Computed values

We ran r2SCAN on InAl7N5AsP2 [Pm] (+2% uniaxial strain along [010]) and found that its volume is 14.6 Å³/atom.
When As3PS6 [Pm, monoclinic] is calculated with HSE06+D3(BJ), the volume is 20.8 Å³/atom.
We ran PBEsol on KNaCdSiS2Se2 [P1, triclinic] and found that its volume is 24.2 Å³/atom.
We ran PBEsol on Y2ScInN4 [P4/mmm, tetragonal] ((001) in-plane biaxial strain of -1%) and found that its volume is 13.0 Å³/atom.
We ran MS0 on AlIn2N3 [Imm2, orthorhombic] and found that its volume is 13.7 Å³/atom.
We ran PBEsol on YVN2 [R-3m] and found that its volume is 10.9 Å³/atom.
When TiPtCu2 [P4/mmm] is calculated with PBEsol, the volume is 13.4 Å³/atom.
We ran r2SCAN+D3(BJ) on Lu4SiGe3O14 [R-3m, rhombohedral] and found that its volume is 10.4 Å³/atom.